compound	space group	system	method	remark	result
hexagonal BaPd3Ga2	P6/mmm, #191	-	DFT (r2SCAN)	-	daylight through a 10 nm film 35 %
rhombohedral ordered Ga0.5Al0.5Sb0.5As0.5	R3m, #160	holes	HSE06 + spin-orbit coupling	-	Seebeck coefficient at 900 K (doping 1e+18 per cm³) -47 μV/K; Seebeck coefficient at 900 K (doping 1e+19 per cm³) 63 μV/K; Seebeck coefficient at 900 K (doping 1e+20 per cm³) 172 μV/K
euclase (BeAlSiO4(OH))	-	temperature: 300 K	DFT (r2SCAN)	-	frequency below which heat is carried (90%) 246 cm-1
triclinic Hg2Tl6Te3	P-1, #2	-	r²SCAN+rVV10	-	field gradient Vzz (Hg) -6.54 ×10²¹ V/m²; field gradient's asymmetry (Hg) 0.69; quadrupole coupling size (Hg) 61.2 MHz; highest NQR line (Hg) 32.9 MHz
hexagonal Y3MnInS7	P6_3, #173	-	r²SCAN + spin-orbit coupling	-	orbital moments (spins along c, Mn) 0.006 μB; orbital moments (spins along a, Mn) 0.006 μB
orthorhombic MgCoNi	Imma, #74	-	r²SCAN + spin-orbit coupling	-	orbital moments (spins along a, Co) 0.085 μB; orbital moments (spins along a, Ni) 0.040 μB
CuMg2GaSe4	I-42m	-	DFT (r2SCAN)	-	hole polaron mass 1.7 m_e
orthorhombic Ag3SbS4	Pmn2_1, #31	-	HSE06 + spin-orbit coupling	-	undoped Seebeck coefficient with scattering by density of states (600 K) -1004 μV/K
amorphous Cu70Zr30	-	-	DFT (r2SCAN)	a learned potential made the glass; the density missed its lab check	Young's modulus 80.865 GPa; mean coordination by solid-angle shells 11.973; mean bond length by solid-angle shells 2.752 Å
orthorhombic Mn5Ru	Cmmm, #65	-	r²SCAN + spin-orbit coupling	-	magnetic anisotropy constant 0.017 MJ/m³; magnetic anisotropy energy 0.0018 meV per magnetic atom
Ruddlesden-Popper Sr2SnO4	I4/mmm	N on O's site, site 4c at 0 0.5 0, in the growth that favours it most	r²SCAN with HSE06 band edges	-	formation energy with Fermi level at valence band top (charge +2) -0.10 eV
tetragonal TbCrO4	I4_122, #98	-	r²SCAN+U	-	rms displacement at 298 K (Tb, c) 0.061 Å; rms displacement at 298 K (Tb, perpendicular to c) 0.072 Å; rms displacement at 298 K (Cr, c) 0.057 Å; rms displacement at 298 K (Cr, perpendicular to c) 0.071 Å; rms displacement at 298 K (O, c) 0.083 Å; rms displacement at 298 K (O, perpendicular to c) 0.101 Å